First-principles data

We ran PBEsol on FeMo2 (P-3m1, trigonal) and found that its density of states within about 0.2 eV of the Fermi level is 0.722 states/eV per atom, its mean Fermi velocity is 4.767 10⁵ m/s, its spin polarisation near the Fermi level is 17.90 % and its largest spin moment on one atom is 2.306 μB.

When a neutral H interstitial in w-BN (P63mc) (36-atom cell, B-rich) is calculated with SevenNet-0 (machine-learned potential), the formation energy is 1.5 eV.

We ran RPBE on the (001) surface of monoclinic InGaO3 (C2/m) (11.8 Å film) and found that its calculated smallest direct gap is 0.723 eV. When bulk InGaO3 (β-Ga2O3 type, C2/m) is measured, the band gap is 3.3 eV (approximate).

We ran PBE on Sc3AlN4 (P4/mmm, tetragonal) and found that its calculated gap between filled and empty levels is 0.097 eV.

We ran optB88-vdW on rock-salt LiCl and found that its calculated band gap is 6.4 eV. In experiments on it, the band gap is 9.4 eV (NaCl structure).

We ran LDA on CoAl (P-6m2) and found that its net magnetic moment is 0.2 μB per atom.

We ran PBEsol on RuAl2(100) surface (I4/mmm, tetragonal) (film 9.4 angstroms in thickness) and found that its surface energy is 2.7 J/m².

We ran BLYP+D3(BJ) on Ga2AlAs3(010) surface (Imm2, orthorhombic) (film 12.2 angstroms in thickness) (remark: doubtful: it includes the strain energy of another functional's geometry) and found that its surface energy is 0.9 J/m².

We ran r²SCAN+D3(BJ) on a sheet of ZnPS3 (C2/m) (3 layers) and found that its hole mass (harmonic mean over directions) is 0.488 m_e.

We ran PBE on a neutral B vacancy in cristobalite-type BAsO4 (I-4) (30-atom cell, from the pure elements) (remark: doubtful: it includes the strain energy of another functional's geometry) and found that its formation energy is 10.5 eV.

When a 2D slab of In6Te3Se2S is calculated with r2SCAN (remark: doubtful), the electron affinity is 4.1 eV.

When Ga3AlPSb3 (Cm) is calculated with PBE, the bulk modulus is 50 GPa.